According to r²SCAN, the (20-1) surface of Ag3Sn4Se8 (space group C2/m) has a surface energy of 0.30 J/m².
According to r²SCAN, the (010) facet of Hf15HgC8N8 (space group P1) has a surface energy of 1.72 J/m².